DFT results

With rev-vdW-DF2//r²SCAN+rVV10, we obtain for the reaction MoCl5 → MoCl5* (between the inhibitors) at a full inhibitor layer of butylphosphonic acid (bound by BuPO3H2 → PC4H10O3* + H*; 3.8 per nm²) on bare C54-TiSi2(001) (1.57 nm² cell) (remark: not checked against measurements; the slab has a lower form) a reaction energy (from the separated reactants to the adsorbed products) of -1.33 eV.
Calculations on the reaction NH3* → NH2* + H* on Ru(0001) precovered with 0.6 cymene per nm² (1.59 nm² cell, cymene: p-cymene) with rev-vdW-DF2 (remark: not checked against measurements) yield a reaction energy (each species adsorbed separately) of -0.21 eV.
Calculations on *Al(CH3)3 + *IrF6 → *Al(CH3)3F + *IrF5 on the mixed Al/Ir-terminated IrAl(110) surface with rev-vdW-DF2 (remark: this method puts whole depositions too far uphill; a bond is so stretched that an adsorbate may be little more than its pieces; the surface itself rearranges) yield a reaction energy (each species adsorbed separately) of -2.87 eV.
Calculations on the reaction Ge-H* + SiMe3(NMe2) → Ge-NMe2* + SiHMe3 (SiMe3(NMe2) = (dimethylamino)trimethylsilane) on Ge(100)-(2×1), with one H on each dimer atom (1.28 nm² cell) with HSE06-D3(BJ)//r²SCAN+rVV10 (remark: not checked against measurements) yield a reaction energy (from the separated reactants to the adsorbed products) of 0.02 eV, a reaction energy (from the separated reactants to the separated products) of 0.31 eV and a desorption energy of the gaseous product of 0.29 eV.
Calculations on the etch step *WO2 + *Cl → WO2Cl(g) (the W is an adatom, and takes Cl from the terrace) on W(110) with 3.5 Cl per nm² on its terrace (1.13 nm² cell) with RPBE//r²SCAN+rVV10 (remark: not checked against measurements; the open-shell product is less sure) yield a reaction energy (to the separated products) of 4.08 eV and a desorption energy of the gaseous product of 3.78 eV.
Calculations on the dissociation of adsorbed BH2OH into adsorbed BHOH and H on Mo(111) with rev-vdW-DF2 (remark: not checked against measurements) yield a reaction energy (each species adsorbed separately) of -0.21 eV.
Calculations on dissociation of adsorbed AlCl2 into AlCl* and Cl* on Al-terminated θ-CuAl2(001) with RPBE//rev-vdW-DF2 (remark: this method puts whole depositions too far uphill) yield a reaction energy (each species adsorbed separately) of 0.28 eV.
Calculations on the reaction AlCpI2* → AlI2* + (Cp)* on Al/Ni-terminated NiAl(110) with rev-vdW-DF2 (remark: this method puts whole depositions too far uphill) yield a reaction energy (each species adsorbed separately) of -0.01 eV.
Calculations on the elementary step MoI4* + SiCl3* → MoI3* + SiCl3I* on Si-terminated tetragonal MoSi2(112) with r²SCAN+rVV10//rev-vdW-DF2 (remark: this method puts whole depositions too far uphill) yield a reaction energy (each species adsorbed separately) of -0.25 eV.
Calculations on the reaction C8H17S* → C8H16 + SH* at a full inhibitor layer of 1-octanethiol (bound by OctSH → C8H17S* + ½ H2; 6.1 per nm²) on clean Cu(111) surface (cell footprint 1.48 nm²) with optB88-vdW//r²SCAN+rVV10 (remark: r2SCAN+rVV10 missed its lab check on layers' densities and losses) yield a reaction energy (to the separated products) of 2.33 eV.
Calculations on the etch step *Hf + *OH + HI(g) → *Hf-I + H2O(g) (HI turning OH into H2O) on aminated monoclinic HfO2(001), with 3.8 bridging NH2 and 3.8 bridging OH per nm² (1.06 nm² cell) with r²SCAN+rVV10 (remark: not checked against measurements; other bonds change too; the surface is metastable, as it has a lower form) yield a reaction energy (from the separated reactants to the separated products) of 0.88 eV, a reaction energy (from the separated reactants to the adsorbed products, before desorption) of -1.53 eV and a desorption energy of the gaseous product of 2.40 eV.
With optB88-vdW//rev-vdW-DF2, we obtain for the reaction cyclo[CH(Si)CHCHCHCH]* → (Cp)* + Si* on Ni-terminated δ-Ni2Si(100) (axes b < a < c) (remark: not checked against measurements; the surface itself rearranges) a reaction energy (each species adsorbed separately) of 0.26 eV.
Calculations on the reaction Si-O + HF → Si-F + H-O of one molecule with one Si-O bond in Si2N2O with an amorphous structure (representative scissile bond of 1.64 Å, attacked Si center bearing 1 O and 3 N, departing O 2-fold coordinated by Si with a bond angle of 114°) with r²SCAN+rVV10 (remark: this method missed its lab check on reaction energies; a learned potential made the glass; the attacked bond doesn't fully break) yield a reaction energy (from the free gas and the empty glass, negative if favourable) of 1.21 eV.
With rev-vdW-DF2//r²SCAN+rVV10, we obtain for the reaction [C7H17NO2Si]H* + MoCl5 → [C7H17NO2Si]MoCl4* + HCl at a full inhibitor layer of (3-aminopropyl)triethoxysilane (bound by APTES + H* → SiC7H18NO2* + C2H6O; 1.4 per nm²) on a-SiO2 with an OH site density of 4.1 sites/nm² (cell footprint 1.45 nm²) (remark: not checked against measurements; one patch of a glass that a learned potential made; the separated products may be too high; the slab has a lower form) a reaction energy (from the separated reactants to the separated products) of -0.28 eV.
With rev-vdW-DF2//r²SCAN+rVV10, we obtain for the reaction O-H* + HfCp2Me2 → O-Hf(C5H5)Me2* + CpH (HfCp2Me2 = bis(cyclopentadienyl)dimethylhafnium) on amorphous WO3 with 4.1 OH per nm² (a model of tungsten's native oxide) (1.46 nm² cell) (remark: not checked against measurements; one patch of a glass that a learned potential made) a reaction energy (from the separated reactants to the separated products) of -0.65 eV.
Calculations on the dissociation of adsorbed CH2CCH into adsorbed CH2CC and H on Ir(211) with r²SCAN+rVV10//rev-vdW-DF2 (remark: not checked against measurements) yield a reaction energy (each species adsorbed separately) of -0.47 eV.
Calculations on the reaction COOH* → CO2* + H* on Ni/Si-terminated NiSi(010) (axes b < a < c) with r²SCAN+rVV10//rev-vdW-DF2 (remark: not checked against measurements) yield a reaction energy (each species adsorbed separately) of -0.59 eV.
Calculations on the reaction ScCp2* + AlH(CH3)2Cl* → ScHCp2* + Al(CH3)2Cl* on Al/Sc-terminated Al3Sc(111) with optB88-vdW//rev-vdW-DF2 (remark: this method puts whole depositions too far uphill) yield a reaction energy (each species adsorbed separately) of -0.18 eV.
With optB88-vdW//rev-vdW-DF2, we obtain for the elementary step Al(CH3CH(CH2)CH3)Br* → AlBr* + CH3CH(CH2)CH3* over γ-TiAl(110) with Al termination (remark: this method puts whole depositions too far uphill) a reaction energy (each species adsorbed separately) of 0.37 eV.
With r²SCAN+rVV10//rev-vdW-DF2, we obtain for the surface reaction MoO(NH2)Cl2(ads) + H(ads) → MoO(NH2)Cl(ads) + HCl(ads) on Mo/N-terminated β-Mo2N(001) (remark: this method puts whole depositions too far uphill) a reaction energy (each species adsorbed separately) of 2.31 eV.
With optB88-vdW//rev-vdW-DF2, we obtain for CH3CH2OH(ads) → CH2CH2OH(ads) + H(ads) on Rh(111) at a Cl precoverage of 6.0 nm⁻² (1.01 nm² of surface per periodic cell) (remark: not checked against measurements) a reaction energy (each species adsorbed separately) of 0.42 eV.
Calculations on the etch step (*N)2ZrF2 + HCl(g) → (*N)ZrClF2 + *NH (HCl breaking the Zr-N back bond; once the site has reacted with 1 HF; Zr in place of the reacting Si atom; the site also has a dative bond to *NH; the site also has a dative bond to *NH2) on (0001) face of beta-Si3N4 carrying 6.0 NH2 and 6.0 NH groups per square nanometer (computational cell spanning 1.50 nm² in the surface plane) with rev-vdW-DF2//r²SCAN+rVV10 (remark: not checked against measurements; other bonds change too) yield a reaction energy (from the separated reactants to the product, at the best site found) of -1.12 eV.
With RPBE//rev-vdW-DF2, we obtain for *CH3I → *CH3 + *I on CoSi2(111) (Si-terminated) (remark: not checked against measurements) a reaction energy (each species adsorbed separately) of -1.41 eV.
Calculations on the reaction IMe → C5H8N2* (in which its C bonds to the surface's N; IMe = 1,3-dimethylimidazol-2-ylidene) on clean TiN(100) surface (cell footprint 1.16 nm²) with RPBE//r²SCAN+rVV10 (remark: not checked against measurements) yield a reaction energy (from the separated reactants to the adsorbed products) of 0.61 eV.